DFT results

Ca-Ga-Sn compound CaGaSn [P63/mmc, hexagonal], (10-10) face, terminated by 0.5 Ca (out of 2 Ca), with Ga (out of GaSn), Sn (out of GaSn), 1.5 Ca (out of 2 Ca) and GaSn beneath | r²SCAN | surface energy per unit area 0.93 J/m2
ThSi (thorium monosilicide) [Pnma, orthorhombic], (0 0 1) face, ThSi-terminated, with ThSi beneath | r²SCAN | surface energy per unit area 1.13 J/m2
calcium copper phosphide CaCuP [P63/mmc, hexagonal], (10-12) face, CuP-terminated, with 2 Ca beneath | r²SCAN | surface energy per unit area 1.00 J/m2
zirconium aluminum carbide Zr2Al4C5 [R-3m, rhombohedral], (01-15) face, Al-terminated, with 2 C beneath | r²SCAN | surface energy per unit area 1.71 J/m2
CoGe [Pnma], (101) surface, ending in Ge over Ge and 2 Co | r²SCAN | surface energy per unit area 1.84 J/m2
cotunnite-type barium bromide chloride(0 0 1) surface, Cl-terminated, with Ba beneath | r2SCAN+rVV10 | surface energy per unit area 0.30 J/m2
CdZn4Se4S [Imm2], (010) surface, ending in Zn over Se, Se, Zn and CdS | r²SCAN | surface energy per unit area 0.43 J/m2
K2(OH)Br(0 0 1) surface [P21/m, monoclinic], K-terminated, with Br beneath | r²SCAN | surface energy per unit area 0.26 J/m2
Y-Pd-Ga compound Y2PdGa [P21/m, monoclinic], (1 0 0) face, Ga-terminated, with Y beneath | r²SCAN | surface energy per unit area 1.30 J/m2
indium aluminum nitride In2AlN3 [Cmc21, orthorhombic], (3 1 0) face, N-terminated, with In beneath | r²SCAN | surface energy per unit area 1.72 J/m2
barium calcium selenide BaCa2Se3 [P-3m1, trigonal], (10-10) face, terminated by half a layer of BaSe, with CaSe beneath | r2SCAN+rVV10 | surface energy per unit area 0.93 J/m2
YbVO4 [I41/amd], (101) surface, ending in Yb over 2 O | r²SCAN | surface energy per unit area 1.02 J/m2